Compound  Space group  Theory  Density of states within about 0.2 eV of the Fermi level [states/eV per atom]
Pd2CoNiSn2Si2  Pm  PBEsol  0.285